bare amorphous InGaZnO4, surface Zn atom (bonded to 3 O, and to Cl of the adsorbate; 1.7 Å below the adsorbate-free surface's top heavy atom) beside intact adsorbed AlCl3, coverage 0.86 per nm²
functional: r2SCAN on r2SCAN+rVV10 geometries
remark: one small patch, and a learned potential made the glass
Bader charge on Zn in the ground state: 1.25 e
Bader charge of Zn with the core hole (hole charge included): 1.83 e

hydroxylated (0001) surface of wurtzite ZnO with 5.6 bridging OH groups per nm², surface Zn atom (bonded to 4 O; 1.3 Å below the adsorbate-free surface's top heavy atom; one of 2 alike) beside intact adsorbed EtOH, coverage 0.92 × 10¹⁴ cm⁻²
functional: r2SCAN on r2SCAN+rVV10 geometries
remark: the slab has an unscreened polarization field; at best metastable, as a reacted form is lower; a bond of the surface opens
Bader charge on Zn in the ground state: 1.28 e
Bader charge of Zn with the core hole (hole charge included): 1.85 e